Calculated properties

r2SCAN molecular dynamics predicts that the recoil ejection of Br from the surface of rearranged form of bare monoclinic HfO2(001), then modified (O replaced by 2 Br: 2.8 per nm²) (kick along the outward normal to the Br atom, which has 1 Br-Hf bond to the surface and is outermost, 1.06 nm² cell at 0 K, one trajectory after a recoil of 5.589 eV) (remark: the fragment may still share charge with the slab where its flight was stopped) has a rise of the Br (at 15.37 fs) of 0.55 Å, a rise of the Br (at 32.37 fs) of 1.08 Å, a rise of the Br (at 50.37 fs) of 1.57 Å, a rise of the Br (at 71.37 fs) of 2.06 Å, a rise of the Br (at 95.37 fs) of 2.54 Å and a rise of the Br (at 122.37 fs) of 3.00 Å.